Calculated properties

[PBEsol+DMFT] PtPdNi2Si2 (space group P4mm): largest lasting moment of a d shell in the paramagnet = 0.028 μB, largest instantaneous moment of a d shell = 0.952 μB, mass enhancement of the quasiparticles = 1.085